Fe4PtNi3 [P4/mmm], neutral Fe vacancy, 32-atom cell, from the pure elements by r2SCAN meta-GGA → E_f 1.8 eV
Al6CuNi4Pt [P4mm], neutral vacancy on the nickel sublattice (site 3 of 4), 24 atoms per supercell, pure elements as reference by GGA-PBEsol → E_f 1.1 eV
InAg2Y5 [I4/mcm], neutral vacancy on the indium sublattice, 32 atoms per supercell, pure elements as reference by HSE06 hybrid DFT (remark: doubtful: it includes the strain energy of another functional's geometry) → E_f 2.5 eV
InAlSb2 [Pm], neutral Al interstitial, 48-atom cell, from the pure elements by DFT-LDA (remark: doubtful) → E_f 1.9 eV
Cu7Ge [Fm-3m], neutral germanium-on-copper antisite (next to 12 Cu), in the germanium-rich limit, using a cell of 32 atoms by DFT-LDA (remark: doubtful: it includes the strain energy of another functional's geometry) → E_f -0.1 eV
Pd4HfCa3 [P4/mmm], neutral vacancy on the palladium sublattice (8-fold site), 32 atoms per supercell, pure elements as reference by LAK (remark: doubtful: it includes the strain energy of another functional's geometry) → E_f 1.2 eV
PbSn4Se5 [C2/m], neutral H interstitial, 30-atom cell, from the pure elements by r2SCAN+SOC (remark: doubtful: it includes the strain energy of another functional's geometry) → E_f 1.3 eV
Ta3Mo3C4 [P4mm], neutral Mo vacancy (site 1 of 3), 40-atom cell, from the pure elements by PET-OMat-S (machine-learned potential) → E_f 2.3 eV
VZr6Sb2 [P31m], neutral interstitial hydrogen, 27 atoms per supercell, pure elements as reference by MS1 (remark: doubtful: it includes the strain energy of another functional's geometry) → E_f -0.8 eV
CuHg2InSe4 [Cm], neutral In vacancy, 32-atom cell, from the pure elements by GGA-PBEsol → E_f 2.5 eV
In5IrZr [P4/mmm], neutral vacancy on the indium sublattice (12-fold site), 28 atoms per supercell, pure elements as reference by DFT-LDA (remark: doubtful: it includes the strain energy of another functional's geometry) → E_f 0.8 eV
AlAu3Y4 [Pmm2], neutral gold-on-yttrium antisite (next to 4 Al and 3 Au), 32 atoms per supercell, pure elements as reference by r2SCAN+SOC (remark: doubtful: it includes the strain energy of another functional's geometry) → E_f 0.8 eV
MgCa3Ba4 [P4/mmm], neutral interstitial hydrogen, 32 atoms per supercell, pure elements as reference by HSE06 hybrid DFT (remark: doubtful: it includes the strain energy of another functional's geometry) → E_f -0.7 eV
Y2TaNbSi2 [P-4m2], neutral Y vacancy, 24-atom cell, from the pure elements by HSE06 hybrid DFT (remark: doubtful: it includes the strain energy of another functional's geometry) → E_f 3.4 eV
Ti6N5 [C2/m], neutral N vacancy (site 2 of 3), 33-atom cell, N-rich by r2SCAN meta-GGA → E_f 3.9 eV
SnCu4Ba2Ge3 [P-4m2], neutral vacancy on the germanium sublattice (4-fold site), 30 atoms per supercell, pure elements as reference by r2SCAN+SOC (remark: doubtful: it includes the strain energy of another functional's geometry) → E_f 0.8 eV
V2AgScO7 [C2], neutral vacancy on the oxygen sublattice (site 3 of 4), 33 atoms per supercell, pure elements as reference by HSE06 hybrid DFT (remark: doubtful: it includes the strain energy of another functional's geometry) → E_f 3.8 eV
InSb2O4Br [P4/mmm], neutral vacancy on the oxygen sublattice, 32 atoms per supercell, pure elements as reference by SevenNet-0 (machine-learned potential) → E_f 3.2 eV
AgRh3Ba8 [R-3m], neutral vacancy on the barium sublattice (next to 3 Rh), 24 atoms per supercell, pure elements as reference by GGA-PBEsol → E_f 2.9 eV
Ni2Zr3Si4 [C2/m], neutral vacancy on the silicon sublattice (3-fold site), 27 atoms per supercell, pure elements as reference by r2SCAN meta-GGA → E_f 2.3 eV
NiMgSi [I4/mmm], neutral vacancy on the nickel sublattice, 30 atoms per supercell, pure elements as reference by HSE06 hybrid DFT (remark: doubtful: it includes the strain energy of another functional's geometry) → E_f 1.3 eV
SnAu2Mg4 [R-3m], neutral vacancy on the magnesium sublattice (11-fold site), 28 atoms per supercell, pure elements as reference by SevenNet-l3i5 (machine-learned potential) → E_f 0.6 eV
AuBiOS [Cmme], neutral H interstitial, 32-atom cell, from the pure elements by OFR2 (remark: doubtful: it includes the strain energy of another functional's geometry) → E_f 1.2 eV
TlLaSe2 [R-3m], neutral vacancy on the lanthanum sublattice, 28 atoms per supercell, pure elements as reference by DFT-LDA (remark: doubtful: it includes the strain energy of another functional's geometry) → E_f 7.8 eV